rev-vdW-DF2 run on Zr3Sb (space group Pm-3m) finished: volume = 21.7 Å³/atom